Calculated properties

Crystal & Method & Work of separation W_sep [J m⁻²] & Smallest cross-interface atomic separation [Å] & Interface dipole potential step ΔV [eV] \\
\hline
rhombohedral MgB₉N(0001)/cubic CdTe(111)B interface & r2SCAN+rVV10 & 1.02 & 2.34 & -0.62 \\